PET-OMAD-S (machine-learned potential) predicts that the (10-10) surface of PtAu in P63/mmc (7.3 Å film) has a surface energy of 1.20 J/m².
r2SCAN+rVV10 predicts that PbSn5Se6(010) in #12 (6.3 Å thick film) has a surface energy of 0.66 J/m².
PBEsol predicts that the (0001) surface of La2Pd6B in R-3m (20.5 Å film) has a surface energy of 1.02 J/m².
MEAM (force field) predicts that Pd2Ni(001) in #12 (11.6 Å thick film) has a surface energy of 1.51 J/m².
vdW-DF-cx predicts that the (110) surface of Sc2HfIr3 in P4/mmm (6.6 Å film) (remark: doubtful: it includes the strain energy of another functional's geometry) has a surface energy of 2.37 J/m².
HSE03 gives CaPdIn2(001) in #63 (15.5 Å thick film) (remark: doubtful: it includes the strain energy of another functional's geometry) a surface energy of 1.10 J/m².
PBEsol gives Ca3Pt4Ga2(110) in #12 (7.8 Å thick film) a surface energy of 1.14 J/m².
PBEsol predicts that HfTiSi(10-10) in #189 (12.0 Å thick film) has a surface energy of 2.62 J/m².